First-principles data

formula; symmetry; theory; remark; alloy formation enthalpy from the Cm parent compounds In4AlAs3Sb2 and In4AlN3Sb2 [meV/atom]
AlIn4As2NSb2; Cm; PET-OMat-S (machine-learned potential); doubtful: the cell and its end members may not have kept one structure; 82.00